Calculated properties

We ran r2SCAN meta-GGA on Pd2CuAl3 (P-3m1, no. 164) and found that its enthalpy of formation is -0.69 eV/atom. We ran r2SCAN+U on Na5Ni2(CO3)2(PO4)2 (Pm, no. 6) and found that its enthalpy of formation is -2.03 eV/atom. We ran r2SCAN meta-GGA on Zr4CP2N (P-3m1) and found that its enthalpy of formation is -1.45 eV/atom. When PuZrF6 (R-3m, no. 166) is calculated with r2SCAN+U, the enthalpy of formation is -3.86 eV/atom.